Calculated properties

At the r²SCAN level, Cu2GaBSe4 (I-4, No. 82) shows a hole mass (harmonic mean over directions) of 0.423 m_e. According to GGA-PBEsol, rubidium lithium arsenide (RbLi2As) (Fm-3m, No. 225) has a hole mass (harmonic mean over directions) of 0.244 m_e. At the r2SCAN+rVV10 level, InAsO4 (Cmcm) shows a hole mass (harmonic mean over directions) of 1.663 m_e. At the rVV10 level, HfSe2BrCl (P1, No. 1) shows a hole mass (harmonic mean over directions) of 1.523 m_e, a shear modulus (Hill average) of 14.14 GPa, a Young's modulus (Hill average) of 36.01 GPa, a highest zone-centre vibration of the computed cell of 293.2 cm⁻¹, an energy of mixing from HfSe2Cl2 and HfSe2Br2 in the P-1 structure of 4.415 meV/atom and a Poisson's ratio (Hill average) of 0.273. According to GGA-PBEsol, LiSeO3F (C2/m) (remark: doubtful) has a hole mass (harmonic mean over directions) of 6.004 m_e. At the TASK level, CsMgAuS2 (Cmme) (remark: doubtful) shows a hole mass (harmonic mean over directions) of 0.566 m_e. According to GGA-PBEsol, Ca3HgF8 (Pm-3m) has a hole mass (harmonic mean over directions) of 2.280 m_e, a shear modulus (Hill average) of 34.13 GPa, a Young's modulus (Hill average) of 90.91 GPa, a highest zone-centre vibration of the computed cell of 389.6 cm⁻¹, an energy of mixing from CaF2 and HgF2 in the Fm-3m structure of 2.063 meV/atom and a Poisson's ratio (Hill average) of 0.332. According to GGA-PBEsol, beryllium lithium tin sulfide (BeLi2SnS4) (I-4, No. 82) has a hole mass (harmonic mean over directions) of 0.639 m_e, a shear modulus (Hill average) of 21.77 GPa, a Young's modulus (Hill average) of 56.46 GPa, an elastic constant C11 of 66.33 GPa and an elastic constant C12 of 29.66 GPa. According to r2SCAN+D3(BJ), MgAt2 (P42/nmc) (remark: doubtful) has a hole mass (harmonic mean over directions) of 1.332 m_e. According to DFT-LDA, silyl rubidium (RbSiH3) (P21/m, No. 11) has a hole mass (harmonic mean over directions) of 1.930 m_e, a shear modulus (Hill average) of 8.93 GPa, a Young's modulus (Hill average) of 22.79 GPa, a Poisson's ratio (Hill average) of 0.276 and a longitudinal speed of sound in a polycrystal of 3.437 km/s. At the GGA-PBEsol level, AgBSiO4 (I-4, No. 82) (remark: doubtful) shows a hole mass (harmonic mean over directions) of 3.428 m_e. According to rSCAN, cesium sodium indium bromide (Cs2NaInBr4) (P2/m, No. 10) has a hole mass (harmonic mean over directions) of 1.119 m_e. At the optB88-vdW level, YTeI (Pmmn, No. 59) (remark: doubtful) shows a hole mass (harmonic mean over directions) of 0.437 m_e. At the MS0 level, Ba6Te2S3Se (C2, No. 5) shows a hole mass (harmonic mean over directions) of 0.607 m_e. According to TASK, Ba2PdH4 (I4/mmm) has a hole mass (harmonic mean over directions) of 1.489 m_e. At the r2SCAN+rVV10 level, CaTi2S5 (C2) (remark: doubtful: the gap is so narrow that the bands may be inverted) shows a hole mass (harmonic mean over directions) of 1.824 m_e. According to r2SCAN+D4, Rb4SeTe (R-3m, No. 166) (remark: doubtful) has a hole mass (harmonic mean over directions) of 2.654 m_e. According to GGA-PBEsol, calcium zirconium oxide (Ca2Zr3O8) (C2/m, No. 12) (remark: doubtful) has a hole mass (harmonic mean over directions) of 1.953 m_e. According to mTASK, Sr2SnO2Se2 (C2/m) has a hole mass (harmonic mean over directions) of 0.936 m_e. According to PBEsol+D3, Mg5S4Te (I-4m2, No. 119) has a hole mass (harmonic mean over directions) of 0.605 m_e. At the r2SCAN+D3(BJ)-ATM level, Na3AgCl3Br (Pm-3m, No. 221) (remark: doubtful) shows a hole mass (harmonic mean over directions) of 0.802 m_e. At the GGA-PBEsol level, strontium lead nitride (SrPbN2) (I-42d, No. 122) shows a hole mass (harmonic mean over directions) of 0.348 m_e. At the HSE level, copper manganese zirconium telluride (Cu2MnZrTe4) (Fmm2, No. 42) (remark: doubtful) shows a hole mass (harmonic mean over directions) of 0.722 m_e. According to GGA-PBEsol, cadmium beryllium sulfide (Cd6BeS7) (R3m, No. 160) has a hole mass (harmonic mean over directions) of 0.381 m_e, a shear modulus (Hill average) of 16.38 GPa, a Young's modulus (Hill average) of 45.23 GPa, an elastic constant C11 of 82.05 GPa and an elastic constant C12 of 52.49 GPa. According to DFT-LDA, lithium hafnium rhodium silicide (LiHfRhSi) (F-43m, No. 216) has a hole mass (harmonic mean over directions) of 0.918 m_e. According to HSE06+D3(BJ), tungsten molybdenum oxide (W3MoO8) (Pmm2, No. 25) has a hole mass (harmonic mean over directions) of 0.459 m_e, a shear modulus (Hill average) of 74.20 GPa, a Young's modulus (Hill average) of 187.9 GPa, a highest zone-centre vibration of the computed cell of 773.9 cm⁻¹ and a Poisson's ratio (Hill average) of 0.266. At the HSEsol level, BeMn3S4 (Cm) (remark: doubtful) shows a hole mass (harmonic mean over directions) of 1.480 m_e. According to rSCAN, Zr2Sn2PtS10 (P-3m1) has a hole mass (harmonic mean over directions) of 1.949 m_e. According to GGA-PBEsol, Cu2SiSeTe2 (Cmc21, No. 36) (remark: doubtful: the gap is so narrow that the bands may be inverted) has a hole mass (harmonic mean over directions) of 0.469 m_e. At the GGA-PBEsol level, sodium lanthanum gold arsenide (NaLaAuAs) (F-43m, No. 216) (remark: doubtful: the gap is so narrow that the bands may be inverted) shows a hole mass (harmonic mean over directions) of 0.622 m_e. At the GGA-PBEsol level, ZrGe2C3 (Imm2) shows a hole mass (harmonic mean over directions) of 0.665 m_e, a shear modulus (Hill average) of 53.43 GPa, a Young's modulus (Hill average) of 144.3 GPa, a Poisson's ratio (Hill average) of 0.350 and a longitudinal speed of sound in a polycrystal of 6.404 km/s. At the r²SCAN level, KNa2POS3 (Cm, No. 8) shows a hole mass (harmonic mean over directions) of 1.279 m_e.